PBEsol+D3(BJ) run on Rb2AsCl5 in I4mm (remark: doubtful) finished: electron effective mass = 0.85 m_0